MACE-MPA-0 (machine-learned potential) predicts that CrCu5 [P4/mmm] (remark: not the ground state) has a C44 of 76.98 GPa, a Poisson's ratio (Hill) of 0.367, a polycrystalline longitudinal sound velocity of 4.536 km s⁻¹, a transverse elastic wave velocity in the polycrystal of 2.077 km s⁻¹ and a θ_D from the mean sound velocity of 304.1 K.
PBEsol gives MgIrPtZn [F-43m] a C44 of 113.8 GPa, a polarization-averaged intraband plasma energy of 6.481 eV, a ρ_0λ averaged over transport directions of 10.82 10⁻¹⁶ Ω m², a Poisson's ratio (Hill) of 0.312, a polycrystalline longitudinal sound velocity of 4.524 km s⁻¹ and a transverse elastic wave velocity in the polycrystal of 2.365 km s⁻¹.